compound, system, method, remark, result
gaseous AlH3(OH2), name: aquatrihydridoaluminium, r2SCAN-D4//ωB97X-D3(BJ), not checked against measurements, first vertical ionization energy 9.85 eV; adiabatic ionisation energy 8.81 eV
gaseous Nb(O)H, name: hydridooxoniobium, B2GP-PLYP-D3(BJ)//ωB97X-D3(BJ), not checked against measurements, first vertical ionization energy 7.55 eV; adiabatic ionisation energy 7.52 eV; vertical electron affinity EA_v 0.86 eV
gaseous InEt2(hmds), name: (bis(trimethylsilyl)amido)diethylindium (INCA-1), ωB97M-V//ωB97X-D3(BJ), not checked against measurements, first vertical ionization energy 7.94 eV; adiabatic ionisation energy 7.42 eV; EA (adiabatic) 0.64 eV; vertical detachment energy (VDE) of the anion 1.64 eV
gaseous ZrCp(OH)3, name: (cyclopentadienyl)trihydroxozirconium, B2GP-PLYP-D3(BJ)//ωB97X-D3(BJ), not checked against measurements, first vertical ionization energy 9.09 eV; adiabatic ionisation energy 8.25 eV
gaseous Si(NMe2), name: (dimethylamido)silicon, CCSD(T)//ωB97X-D3(BJ), not checked against measurements, first vertical ionization energy 6.48 eV; adiabatic ionisation energy 6.40 eV
gaseous SbEtCl2, name: dichloro(ethyl)antimony, B2GP-PLYP-D3(BJ)//ωB97X-D3(BJ), not checked against measurements, first vertical ionization energy 9.39 eV; adiabatic ionisation energy 9.02 eV; EA (adiabatic) 1.56 eV; vertical detachment energy (VDE) of the anion 3.18 eV
gaseous MoO2EtCl, name: chloro(ethyl)dioxomolybdenum, PBE0-D3(BJ)//ωB97X-D3(BJ), not checked against measurements, first vertical ionization energy 10.51 eV; adiabatic ionisation energy 9.80 eV; vertical electron affinity EA_v 1.47 eV; EA (adiabatic) 2.10 eV; vertical detachment energy (VDE) of the anion 2.58 eV
gaseous NbO(OH), name: hydroxooxoniobium, B2GP-PLYP-D3(BJ)//ωB97X-D3(BJ), not checked against measurements, first vertical ionization energy 7.32 eV; adiabatic ionisation energy 7.21 eV; vertical electron affinity EA_v 0.83 eV